Calculated properties

P2SnTe3Y6 (C2/m, monoclinic) by r²SCAN+rVV10 → Y 4d projected DOS at the Fermi level (states/eV per Y atom) 0.58, Sn 5s projected DOS at the Fermi level (states/eV per Sn atom) 0.004, Sn 5p projected DOS at the Fermi level (states/eV per Sn atom) 0.24, P 3p projected DOS at the Fermi level (states/eV per P atom) 0.055, Te 5s projected DOS at the Fermi level (states/eV per Te atom) 0.003, Te 5p projected DOS at the Fermi level (states/eV per Te atom) 0.091
As2Ni2Sr (I4/mmm, tetragonal) by r2SCAN meta-GGA → Ni 3d electron count per atom (filled states) 8.9, Ni 3d-band center vs. EF (occupied states) -2.11 eV, As 4s electron count per atom (filled states) 1.7, As 4s-band center vs. EF (occupied states) -11.75 eV, As 4p electron count per atom (filled states) 4.1, As 4p-band center vs. EF (occupied states) -3.92 eV
Co4Zn8Zr (I4/mmm, tetragonal) by r2SCAN meta-GGA → modulus of the cobalt nuclear quadrupole coupling e²Qq/h 19.2 MHz, maximum cobalt nuclear quadrupole resonance (NQR) frequency 4.04 MHz
C6H10O3N2·H2O (P1, triclinic) by r²SCAN+rVV10 → formation energy -0.50 eV/atom
Al2Fe15Nd2 (R-3m, rhombohedral) by r2SCAN meta-GGA → total magnetic moment without the 4f contribution 37.11 μB per formula unit, magnetic polarization J with 4f moments omitted 1.58 T, spin polarization P at EF (%, excl. 4f moments) -59
GaMnNb6 (Pm-3, cubic) by r2SCAN meta-GGA (remark: metallic, and in good metals electrons carry most of the heat) → B/G 1.80, speed of sound (longitudinal) 5.84 km/s, transverse wave speed cT 3.30 km/s, mean sound speed 3.67 km/s, θD 423 K, theoretical minimum κL 1.0 W/(m·K)
Rb5O2Br (Cmcm) by r²SCAN+rVV10 → m*h,a 2.4 m_0, hole effective mass along the c axis 7.1 m_0
C5H4CdN10 (P-1) by r²SCAN+rVV10 → B/G 2.32, speed of sound (longitudinal) 3.23 km/s, transverse wave speed cT 1.69 km/s, mean sound speed 1.89 km/s, θD 252 K, theoretical minimum κL 0.74 W/(m·K)
Co3Pt2V3 (Pmmm, orthorhombic) by r2SCAN meta-GGA → mean atomic volume 12.8 Å3/atom
Ca3O8Ta2 (Cmce, orthorhombic) by r2SCAN meta-GGA → G 40.9 GPa, Young's modulus E 106 GPa, transverse contraction ratio 0.30, crystallographic density Dx 5.13 g/cm^3, hydrostatic bulk modulus 86.4 GPa, A^U 0.27
NpTaO5 (C2/c) by r2SCAN meta-GGA → electron effective mass me* along the c direction 1.8 m_0, effective electron mass along a* 4.6 m_0, me* along b 28 m_0
Pd4Pt7Sb (C2/m, monoclinic) by r2SCAN meta-GGA → ⟨V_Bader⟩(Pd) 14.1 Å³, ⟨V_Bader⟩(Pt) 16.4 Å³, ⟨V_Bader⟩(Sb) 15.0 Å³
CoNiO9P2Zn (Pnma, orthorhombic) by r²SCAN+U → magnetisation μ0M 0.074 T
GaInSe4Tl2 (I-4, tetragonal) by r²SCAN+rVV10 → electron effective mass in the ab plane 0.51 m_0, electron effective mass me* along the c direction 0.80 m_0
AuCuSb2Sr2 (P-6m2, hexagonal) by r²SCAN+rVV10 → DOS at the Fermi level (SOC included) 0.012 per eV per atom
Co2FeNi3 (P21/m, monoclinic) by r2SCAN meta-GGA → magnetisation μ0M 1.54 T, spin polarization of the density of states at the Fermi level -69 %
Br2Cl4RuTl2 (C2/m, monoclinic) by r²SCAN+rVV10 shifted to the HSE06 gap → refractive index for 589 nm light polarised at an angle of 31° to the a-axis 2.32, b-axis refractive index at 589 nm 2.76, refractive index (589 nm, 15° from c) 2.86
Cu2LaO7Ra2Tl (Pmm2, orthorhombic) by r2SCAN meta-GGA → E(VB) − E(VB−1) in the spin channel of the valence-band maximum 0.00 eV
C12H22O4Pb (P-1) by r²SCAN+rVV10 → conduction-band mass along the layers 2.1 m_0, electron effective mass for density of states calculations 2.7 m_0, effective density of states at the conduction band edge at 300 K 1.1e+20 cm⁻³, E_CB2 − E_CB1 0.17 eV, hole effective mass mh* 3.3 m_0, hole effective mass parallel to the layers 2.2 m_0
ordered Cd0.2Zn0.8O (I-4m2, tetragonal) by r2SCAN meta-GGA → effective mass of electrons 0.16 m_0
La2Cu2Zn (Cmmm) by r2SCAN meta-GGA → Zn 3d electron count per atom (filled states) 9.9, Zn 3d-band center vs. EF (occupied states) -7.13 eV
EuMnOSe (Cmc21) by r2SCAN meta-GGA → max. atomic-sphere spin moment ms 6.65 μ_B, energy of the lowest competing magnetic order relative to the lowest altermagnetic order -18 meV per magnetic atom
Cu2Ga3Y (P6/mmm, hexagonal) by r2SCAN meta-GGA → free-carrier plasma frequency 5.09 eV, root mean square (RMS) electron velocity on the Fermi surface 7.99 ×10⁵ m/s, ρ0 × λ 15.6 ×10⁻¹⁶ Ω m², lowest Drude plasma frequency 4.89 eV, maximum plasma frequency 5.19 eV, ρλ product along the best axis 14.9 ×10⁻¹⁶ Ω m²
ThNiAl4Si2 (P4/mmm) by r2SCAN meta-GGA → Al 3p electron count per atom (filled states) 2.1, Al 3p-band center vs. EF (occupied states) -4.43 eV, Si 3p electron count per atom (filled states) 2.9, Si 3p-band center vs. EF (occupied states) -3.97 eV